crystal; symmetry; system; method; formation energy per atom [eV/atom]
famatinite-type In0.25Ga0.75P; I-42m; -; PET-OMAD-S (machine-learned potential); -0.34
TiInN2; P4/nmm; 2 + 2 superlattice; PET-MAD-S 1.6 (machine-learned potential); -0.82
RuIrAgMo; P3m1; -; DFT-LDA; 0.16
CdMg2Bi2; P-3m1; -; PET-MAD-S 1.6 (machine-learned potential); -0.16